Computed values

At the r2SCAN level, titanium incorporated on the tin sublattice (TiSn) in rutile SnO₂ in P4₂/mnm shows a closest titanium–oxygen distance, charge state +1 of 1.85 Å and a Δr(Ti) from the lattice site, q = +1 of 0.19 Å.

At the HSE06 level, titanium incorporated on the zirconium sublattice (TiZr) in monoclinic ZrO₂ (remark: this charge state isn't settled) shows a closest titanium–oxygen distance, charge state +2 of 1.90 Å, a Δr(Ti) from the lattice site, q = +2 of 0.26 Å, a closest titanium–oxygen distance, charge state 0 of 1.85 Å, a Δr(Ti) from the lattice site, q = 0 of 0.12 Å, a closest titanium–oxygen distance, charge state -1 of 2.03 Å and a Δr(Ti) from the lattice site, q = -1 of 0.06 Å.

According to r2SCAN, titanium incorporated on the aluminum sublattice (TiAl) in YAG (Y₃Al₅O₁₂) (site 16a, first coordination shell 6 × O, average site–O distance 1.92 Å) has a closest titanium–oxygen distance, charge state 0 of 2.00 Å, a Δr(Ti) from the lattice site, q = 0 of 0.00 Å, a closest titanium–oxygen distance, charge state -1 of 2.06 Å and a Δr(Ti) from the lattice site, q = -1 of 0.09 Å.

According to r2SCAN, Ti on Ge's site in rutile GeO2 in P42/mnm (remark: this charge state isn't settled) has a closest titanium–oxygen distance, charge state +1 of 1.84 Å and a Δr(Ti) from the lattice site, q = +1 of 0.15 Å.

According to HSE06, titanium incorporated on the cerium sublattice (TiCe) in fluorite CeO₂ has a closest titanium–oxygen distance, charge state +4 of 1.89 Å, a Δr(Ti) from the lattice site, q = +4 of 0.75 Å, a closest titanium–oxygen distance, charge state +3 of 1.85 Å, a Δr(Ti) from the lattice site, q = +3 of 0.72 Å, a closest titanium–oxygen distance, charge state +2 of 1.88 Å and a Δr(Ti) from the lattice site, q = +2 of 0.58 Å.

At the r2SCAN level, the titanium interstitial (Tiᵢ) in cubic Y₂O₃ (remark: this charge state isn't settled) shows a closest titanium–oxygen distance, charge state -1 of 2.20 Å, a closest titanium–oxygen distance, charge state -2 of 2.20 Å and a closest titanium–oxygen distance, charge state -3 of 2.18 Å.

According to HSE06, the titanium interstitial (Tiᵢ) in Si₂ON₂ in Cmc2₁ has a closest titanium–oxygen distance, charge state -3 of 1.93 Å.

At the r2SCAN level, titanium incorporated on the zirconium sublattice (TiZr) in ZrSiO₄ in I4₁/amd shows a closest titanium–oxygen distance, charge state -2 of 2.12 Å and a Δr(Ti) from the lattice site, q = -2 of 0.15 Å.